DFT results

Q: What does PBEsol on HSE06 geometries give for a N substitutional on O in wurtzite ZnO (P6$_{3}$mc) (charge 0, spin 1/2, about Cs symmetry, nucleus: Zn with 3 O at 1.96 to 1.98 Å and 1 N at 2.01 Å, 2.01 Å from the atom with the most spin) (remark: its structure isn't quite that of the measured centre; the isotropic part lacks core polarization)?
A: The ⁶⁷Zn isotropic hyperfine interaction A$_{iso}$ is -5.42 MHz and the axial hyperfine parameter b(⁶⁷Zn) (where A∥ = a + 2b) is 5.36 MHz.

Q: What does r2SCAN on HSE06 geometries give for the F-F pair (F$_{O}$–F$_{i}$) in InGaZnO$_{4}$ (P2/m) (Ga and Zn ordered in rows, charge +2, spin 1, on the O site with 2 Ga and 2 Zn at a mean 1.99 Å, about C1 symmetry, nucleus: Zn with 5 O at 1.96 to 2.13 Å, 5.05 Å from the atom with the most spin) (remark: the defect's images may have set the spin's place; the isotropic part lacks core polarization)?
A: The ⁶⁷Zn isotropic hyperfine interaction A$_{iso}$ is -12.4 MHz and the axial hyperfine parameter b(⁶⁷Zn) (where A∥ = a + 2b) is 1.21 MHz.